Task: estimate the PBEsol on HSE06 geometries result for Zn on the Ga site paired with Fe on the Ga site (ZnGa–FeGa) in monoclinic Ga2O3 (charge 0, spin 2, on the Ga site with 4 O at a mean 1.84 Å and the Ga site with 6 O at a mean 2.00 Å, about C1 symmetry, nucleus: Ga with 6 O at 1.92 to 2.06 Å, 3.07 Å from the atom with the most spin).
Answer: quadrupole coupling eQVzz/h of ⁶⁹Ga 18.0 MHz and net spin on the atom (in its Voronoi cell) 0.008 electrons

Q: What does DD-PBE0 on HSE06 geometries give for Ge on the Ga site paired with Fe on the Ga site (GeGa–FeGa) in GaN (charge +1, spin 5/2, about Cs symmetry, nucleus: Ga with 4 N at 1.94 to 1.95 Å, 3.18 Å from the atom with the most spin, mean of 2 alike) (remark: the sign means little, as η is near 1)?
A: The quadrupole coupling eQVzz/h of ⁶⁹Ga is 3.67 MHz.